CdZn₅Se₃S₃ in R3, 1 + 1 superlattice
functional: TASK
mh* (harmonic average over directions): 0.443 m_0

ordered Sc₀.₅In₀.₂₅Al₀.₂₅N in Pm
functional: LDA
remark: doubtful
mh* (harmonic average over directions): 1.087 m_0

RbAlS2 in Ama2
functional: r2SCAN
remark: doubtful
mh* (harmonic average over directions): 2.482 m_0

ordered Ba₀.₅Ca₀.₅O₂ in Cmme, 2 + 2 superlattice
functional: OFR2
mh* (harmonic average over directions): 2.665 m_0

ordered CaMg₂Se₁.₅S₁.₅ in P2/c, 2 + 2 superlattice
functional: LDA
mh* (harmonic average over directions): 0.439 m_0

LiLuPdSi in F-43m
functional: r2SCAN
mh* (harmonic average over directions): 0.224 m_0

Mg3ZnSeSTe2 in Pmm2, 1 + 1 superlattice
functional: PBEsol
mh* (harmonic average over directions): 0.567 m_0

SnSeS in P3m1, 4 + 4 superlattice
functional: r²SCAN+D3(BJ)
mh* (harmonic average over directions): 0.574 m_0

AgGa₂S₃Br in Cm
functional: PBEsol
remark: doubtful
mh* (harmonic average over directions): 1.007 m_0

ordered AlSb₀.₅As₀.₅ in Cmmm, 1 + 1 superlattice
functional: EV93
mh* (harmonic average over directions): 0.369 m_0
median energy of optical transitions: 4.168 eV

SnPbO₂ in Pm, 1 + 1 superlattice
functional: TASK
mh* (harmonic average over directions): 1.107 m_0

tin disulfide (SnS₂) in I4̄2d
functional: r2SCAN
mh* (harmonic average over directions): 0.697 m_0

NaAgCd2In2S6 in Pm, 1 + 1 superlattice
functional: r2SCAN
mh* (harmonic average over directions): 0.586 m_0

Sn2Sb2O4ICl in Amm2
functional: PBEsol
remark: doubtful: it relaxed to a cell whose proportions differ from the given one's by over 8%
mh* (harmonic average over directions): 0.803 m_0
isotropic shear modulus μ (Hill approximation): 26.09 GPa
Young's modulus E in the Hill approximation: 65.30 GPa
maximum phonon frequency at Γ (simulation cell): 509.9 cm⁻¹
ν_VRH: 0.252
longitudinal wave speed cL in a polycrystal: 3.580 km/s

Zn2HfSnO6 in R3, 1 + 1 superlattice
functional: optB86b-vdW+U
remark: doubtful
mh* (harmonic average over directions): 1.886 m_0

CsLaS₂ in R3̄m
functional: PBEsol+SOC
remark: doubtful
mh* (harmonic average over directions): 0.793 m_0